DFT results

With GGA-PBEsol, we obtain for the band of the Si-N stretch of NH2 bonded to Si (mixed with the motion of the slab's own bonds; 4 modes per cell) at the reacting site after the step N-H* + HfCl4 → N-HfCl3* + HCl on NH2-terminated α-cristobalite SiO2(101) (4.9 NH2/nm²) (1.6 nm² cell) (remark: not checked against measurements; one of several forms of this termination; the product may have lower forms) an infrared intensity (per cell, field normal to the surface) of 73 km/mol.